Calculated properties

The neutral Si self-interstitial in tetragonal ordered Ge0.75Si0.25 (space group I-42d, #122) (calculated in a cell of 64 atoms) was studied in r2SCAN, where its calculated largest energy gap near the Fermi level equals 0.553 eV and its calculated energy gap between occupied and unoccupied states equals 0.000 eV.
Within LDA (VWN), tetragonal Ti2WSi2 (space group P4/mbm, #127) is found to have a density of states N(E) averaged over approximately EF ± 0.4 eV of 0.479 states/eV per atom.
A neutral Fe vacancy (site 2 of 2) in Fe2CoPt (space group I-4m2) (36-atom cell) was studied in r2SCAN, where its average outward displacement of the defect's nearest neighbors equals -0.044 Å and its maximum change in position of a host atom equals 0.152 Å.
Within MACE-MPA-0 (machine-learned potential), tetragonal Ta2Co5NiAl4 (space group I4/mmm, #139) is found to have a V/N of 13 Å^3/atom.
Within PBEsol, the (110) surface of Ag7In3 (space group C2/m) (8.1 Å film) is found to have a surface formation energy of 1.0 J/m².
Within PBEsol, the (001) facet of monoclinic FePd3Au (space group C2/c, #15) (4.5 Å thick layer) is found to have a total magnetic moment per atom of 0.8 μB per atom.
Within r2SCAN, orthorhombic ScPd4ZnInGa (space group Immm, #71) is found to have a density of states N(E) averaged over approximately EF ± 0.4 eV of 0.348 states/eV per atom and an E_mix (ref. ScPd4ZnGa2 and ScPd4ZnIn2, both Immm) of 6.297 meV/atom.
Within r2SCAN, Si substituting for O (site 3 of 4) in CaGe2O5 (space group Pbam) (1 in 20) is found to have an energy of substitution of 5.0 eV.
The (0001) surface of Sc4HfAl2 (space group R-3m) (7.3 Å film) was studied in MS1, where its vacuum work function equals 2.8 eV.
CaAg5F8 (space group I-4) was studied in MGGAC, where its density of states N(E) averaged over approximately EF ± 0.4 eV equals 0.451 states/eV per atom.
Within r2SCAN, the (100) facet of tetragonal Sr2Ti2As2OF2 (space group I4/mmm, #139) (8.0 Å thick layer) is found to have a calculated smallest valence-to-conduction band gap at the same k-point of 0.308 eV.
V2Te3 (space group R-3) was studied in BEEF-vdW (remark: not the ground state), where its V/N equals 26 Å^3/atom.
The (100) surface of Cs2PdI2Cl4 (space group I4/mmm) (16.1 Å film) was studied in HSE06, where its surface formation energy equals 0.1 J/m².
Within HSE12, orthorhombic Sn2ZnO3 (space group Pmn21, #31) is found to have a calculated band gap of 1.9 eV.
Within optPBE-vdW, a Se substitutional on P (5-fold site) in tetragonal La2Ir2Pt2P3 (space group I-4m2, #119) (1-in-12 replacement) is found to have a density of states N(E) averaged over approximately EF ± 0.4 eV of 0.384 states/eV per atom.
The (110) surface of SnPtGe (space group F-43m) (11.0 Å film) was studied in optB88-vdW (remark: doubtful), where its density of states N(E) averaged over approximately EF ± 0.2 eV equals 0.511 states/eV per atom.